DFT results

At the RPBE//r²SCAN+rVV10 level, the reaction BH2* → BH* + H* (decomposition of an adsorbed fragment; the group's H moves to a surface Si atom that is three or more bonds from its site, and its B atom bonds to a surface Si atom that is two bonds from its site) at the two atoms of one dimer (Si-BH2 and Si-H) on otherwise clean Si(001)-2×1, with one Ge atom just under the site (2.36 nm² cell) (remark: r2SCAN+rVV10 missed its lab check on barriers; a spin crossing wasn't calculated; a structure isn't fully relaxed; the path was followed in a higher electronic state; the surface rearranged as it relaxed) shows an Ea of 1.91 eV and an energy barrier of the reverse step of 2.19 eV.
According to r²SCAN+rVV10, the reaction Mo(PhEt)2 → Mo(PhEt)* + PhEt (Mo(PhEt)2 = bis(ethylbenzene)molybdenum) on hydroxylated m-ZrO2(-111) surface (4.5 bridging OH/nm²) (simulation cell cross-section 1.33 nm²) (remark: this method missed its lab check on barriers; a higher saddle may lie on the way; a lower path may exist) has a ΔE‡ (from the adsorbed state) of 1.78 eV and a transition-state level, with the zero of energy at the separated reactants of 0.59 eV.